At the DFT (r2SCAN) level, a Σ11(113) grain boundary in Rh with B for its tight atom shows a grain boundary segregation energy per defect of -0.39 eV, a γ_GB of -0.0194 J/m² and a grain boundary expansion of 0.659 Å.

At the r2SCAN (our DFT code, relaxing) level, a Σ3(111) grain boundary in Cu with O in hole 3 and its roomy atom taken out and its tight atom taken out, in a 3-fold cell shows a grain boundary segregation energy per defect of -0.548 eV, a γ_GB of 0.681 J/m², a grain boundary expansion of 1.45 Å and a specific resistance γ_R of 1.893 fΩ m².

At the LDA (VASP, on a learned potential's structure) level, a Σ5(310) boundary in Cu with C segregated interstitially at both position 1 and position 3 shows a grain boundary segregation energy per defect of -0.538 eV and a γ_GB of 0.179 J/m².

According to r2SCAN (our DFT code, relaxing), a Σ3(111) grain boundary in Cu with S in hole 3 and its roomy atom taken out and its tight atom taken out, in a 3-fold cell has a grain boundary segregation energy per defect of -0.543 eV, a γ_GB of 0.696 J/m², a grain boundary expansion of 1.48 Å and a specific resistance γ_R of 1.151 fΩ m².

At the PET-MAD (a learned potential) level, the Ru (11-23) grain boundary (structure 2) with substitutional S at the tight site shows a grain boundary segregation energy per defect of -2.14 eV and a grain boundary expansion of 0.621 Å.

At the PET-MAD (a learned potential) level, the Mo Σ3(110) twist GB with V_Mo (loose site) + V_Mo (tight site) shows a grain boundary segregation energy per defect of -0.843 eV and a grain boundary expansion of 0.308 Å.

At the PET-MAD (a learned potential) level, a Σ5(310) grain boundary in Cu with its tight atom taken out, in a 4-fold cell shows a grain boundary segregation energy per defect of -0.384 eV, a γ_GB of 1.11 J/m² and a grain boundary expansion of 0.348 Å.

According to PET-MAD (a learned potential), the Ru (10-13) GB with C interstitials at sites 1 and 2 has a grain boundary segregation energy per defect of -0.393 eV, a γ_GB of 0.0571 J/m² and a grain boundary expansion of 0.464 Å.

According to PET-MAD (a learned potential), a Σ5(310) grain boundary in Cu with S in hole 1 and O for its roomy atom has a grain boundary segregation energy per defect of -0.802 eV, a γ_GB of -0.327 J/m² and a grain boundary expansion of 1.44 Å.

At the DFT (r2SCAN) level, the O-decorated Ru (10-11) grain boundary (interstitial site 2 + tight substitutional site) shows a grain boundary segregation energy per defect of -1.83 eV, a γ_GB of -3.87 J/m², a grain boundary expansion of 1.05 Å and a specific resistance γ_R of 0.9765 fΩ m².

According to DFT (r2SCAN), a Σ5(210) grain boundary in Mo with O for its tight atom has a grain boundary segregation energy per defect of -3.07 eV, a γ_GB of 0.0293 J/m² and a grain boundary expansion of 0.552 Å.

According to PET-MAD (a learned potential), a Σ3(111) CSL boundary in W hosting fluorine in interstitial void no. 1 has a grain boundary segregation energy per defect of -2.79 eV, a γ_GB of -0.201 J/m² and a grain boundary expansion of 0.580 Å.